DFT results

Task: estimate the r²SCAN result for an O atom (neighbours Ga at 1.93 Å (which has 4 O), Ga at 1.98 Å (5 O), Zn at 2.06 Å (4 O), In at 2.33 Å (6 O); 2.44 Å from the defect) at an O vacancy (charge 0; the missing O was bonded to 1 In, 1 Ga and 2 Zn; nearest metals Zn at 1.4 Å, Zn at 1.7 Å, In at 2.3 Å, Ga at 2.7 Å and Ga at 3.1 Å) in a-InGaZnO4 obtained at a quenching rate of 3 K ps⁻¹ (remark: not checked against measurements; a learned potential made the glass; includes a lasting rearrangement of the glass; with the core hole its sign may differ).
Answer: initial-state oxygen 1s core-electron binding energy minus its mean value in the film without defects 0.86 eV and initial-state contribution to the O 1s binding energy shift, referenced to the same atom with no defect present 0.73 eV